Nb2PtNi (space group P4/mmm), neutral Pt vacancy, 32-atom cell / PBEsol / DOS within ~0.4 eV of EF: 0.804 states/eV per atom
Ni3Cu2Al (space group #147), neutral Ni-on-Al antisite, 36-atom supercell / PBEsol / DOS within ~0.4 eV of EF: 0.982 states/eV per atom / spin polarization near the Fermi level: -12.62 % / net spin magnetic moment per cell: 2.654 μ_B / largest local spin magnetic moment μ_spin: 0.427 μ_B
La6Rh4Pd (space group #121), Ni incorporated on the Pd sublattice, 1 of 4 replaced / PBEsol / DOS within ~0.4 eV of EF: 0.652 states/eV per atom
InAl3B4As8 (space group #8) / PBEsol+D3(BJ) / DOS within ~0.4 eV of EF: 0.087 states/eV per atom
Pd (space group Fm-3m), Li substituting for Pd, 1 in 27 / r²SCAN+SOC / DOS within ~0.4 eV of EF: 1.546 states/eV per atom
Y8As4PSe3 (space group #166), neutral O interstitial, 32-atom supercell / HISS / DOS within ~0.4 eV of EF: 0.193 states/eV per atom
Ni6AlTe2 (space group #8), neutral Te interstitial, 36-atom supercell / r2SCAN / DOS within ~0.4 eV of EF: 0.647 states/eV per atom
NbMo3Se6Te2 (space group #1), As incorporated on the Te sublattice (next to 1 Mo and 2 Nb), 1 of 4 replaced / HSE12s (remark: doubtful: the average over energy may be far from the value at the Fermi level itself, and can even change the other way) / DOS within ~0.4 eV of EF: 0.204 states/eV per atom
monoclinic BaIrO3 (space group C2/m), Au substituting for Ir (site 4 of 4), 1 in 6 / LDA / DOS within ~0.4 eV of EF: 0.512 states/eV per atom
Fe3Pt2Ni2 (space group #2) / r2SCAN / DOS within ~0.4 eV of EF: 0.709 states/eV per atom / spin polarization near the Fermi level: -61.41 % / largest local spin magnetic moment μ_spin: 3.162 μ_B
TaTi2Sn2Se10 (space group P3m1), neutral Se-on-Sn antisite (site 2 of 2), 45-atom cell / HSE06+D3(BJ) / DOS within ~0.4 eV of EF: 0.223 states/eV per atom
SmTl9Te6 (space group #87) / HSE06 / DOS within ~0.4 eV of EF: 0.458 states/eV per atom / spin polarization near the Fermi level: 32.93 % / largest local spin magnetic moment μ_spin: 5.754 μ_B
Ag11CuSn3Sb (space group #25), neutral Sb-on-Sn antisite (next to 11 Ag and 1 Cu), 32-atom supercell / r²SCAN+D3(BJ)-ATM / DOS within ~0.4 eV of EF: 0.244 states/eV per atom
Ru2Al3 (space group #139), Ti incorporated on the Al sublattice (next to 6 Al and 8 Ru), 1 of 15 replaced / r2SCAN / DOS within ~0.4 eV of EF: 0.289 states/eV per atom
Ta4AlC3 (space group #194), Pb incorporated on the Al sublattice, 25% Pb doping / LDA / DOS within ~0.4 eV of EF: 0.316 states/eV per atom
V8Ga2PbSi (space group #139) / rSCAN / DOS within ~0.4 eV of EF: 0.705 states/eV per atom
MgZr3N (space group #47), neutral Mg-on-Zr antisite (site 2 of 2), 30-atom supercell / EV93 / DOS within ~0.4 eV of EF: 0.635 states/eV per atom
Au3In4Bi3 (space group P3m1), Cu substituting for Au (next to 3 Au and 4 In), 1 in 9 / HSE06 / DOS within ~0.4 eV of EF: 0.357 states/eV per atom
AgCr4MnSe8 (space group #119), Br incorporated on the Se sublattice (next to 3 Cr and 1 Mn), 1 of 16 replaced / PBEsol / DOS within ~0.4 eV of EF: 0.225 states/eV per atom / spin polarization near the Fermi level: 89.17 % / net spin magnetic moment per cell: 33 μ_B / largest local spin magnetic moment μ_spin: 4.131 μ_B
Sc4CoZnGa2 (space group #166), Cd incorporated on the Zn sublattice, 1 of 4 replaced / vdW-DF2 / DOS within ~0.4 eV of EF: 0.629 states/eV per atom / spin polarization near the Fermi level: 4.56 % / net spin magnetic moment per cell: 2.556 μ_B / largest local spin magnetic moment μ_spin: 1.089 μ_B
Ba5Al5Sn (space group #187) / OFR2 (remark: doubtful) / DOS within ~0.4 eV of EF: 0.419 states/eV per atom
Nb2Sn4S6Se5Cl (space group #156), widely separated impurity pair / MS-B86bl (remark: doubtful: the average over energy may be far from the value at the Fermi level itself, and can even change the other way) / DOS within ~0.4 eV of EF: 0.159 states/eV per atom
Ag3GeTe4 (space group #31) / PBEsol / DOS within ~0.4 eV of EF: 0.458 states/eV per atom
V3GaC2 (space group #194), neutral vanadium vacancy (6-fold site), 48-atom supercell / HSE06 / DOS within ~0.4 eV of EF: 0.377 states/eV per atom
Hf5Ti3C8 (space group #8) / PBEsol / DOS within ~0.4 eV of EF: 0.162 states/eV per atom
Y2Pd2In (space group #127), Li incorporated on the Pd sublattice, 1 of 12 replaced / r²SCAN+rVV10 / DOS within ~0.4 eV of EF: 0.555 states/eV per atom
Ti5Co6Cu (space group C2/m), neutral Co vacancy (14-fold site), 24-atom cell / LDA / DOS within ~0.4 eV of EF: 0.884 states/eV per atom
Cu2GeS3 (copper germanium sulphide) (space group #44), N incorporated on the S sublattice (next to 3 Cu and 1 Ge), 1 of 15 replaced / HSE06 / DOS within ~0.4 eV of EF: 0.101 states/eV per atom
Au4Cu2LiZn2 (space group #12) / PBEsol / DOS within ~0.4 eV of EF: 0.264 states/eV per atom / maximum zone-centre phonon frequency ω_max of the modelled cell: 417.2 cm-1 / energy relative to the composition-weighted average of Au4Cu2Zn3 and Au4Cu2Li3 in their C2/m forms: -9.761 meV atom⁻¹
A15 Nb3In / optB86b-vdW / DOS within ~0.4 eV of EF: 1.335 states/eV per atom
Hf2Ge (space group #140), Zr incorporated on the Hf sublattice, 1 of 16 replaced / r2SCAN / DOS within ~0.4 eV of EF: 0.392 states/eV per atom
TiRh6Al5 (space group #65) / r2SCAN / DOS within ~0.4 eV of EF: 0.445 states/eV per atom